Simulation summary

compound & system & theory & remark & result \\
\hline
amorphous indium zinc oxide with an atomic In:Zn ratio of 1:1 & In atom (bonded to 6 O; 3.18 Å from the defect) at an O vacancy holding two H (charge +2; as one H on metal and a hydroxyl; the missing O was bonded to 2 In and 1 Zn; nearest metals Zn at 1.9 Å, In at 2.0 Å, In at 2.3 Å, In at 3.2 Å and In at 3.4 Å) & HSE06 on r2SCAN geometries & such values missed their lab check, which had only other elements; a learned potential made the glass & ¹¹⁵In NQCC (C_Q) -283 MHz \\
In-Ga-Zn oxide (amorphous, 5:1:6 metal atomic ratio) & In atom (bonded to 6 O; to 5 O without the defect; 3.89 Å from the defect) at interstitial H (charge +1; as a hydroxyl; nearest metals Zn at 2.5 Å, In at 2.6 Å, In at 2.7 Å, In at 3.1 Å and Ga at 3.2 Å) & DFT (r2SCAN) & such values missed their lab check, which had only other elements; a learned potential made the glass & ¹¹⁵In NQCC (C_Q) 259 MHz; EFG asymmetry parameter η 0.52 \\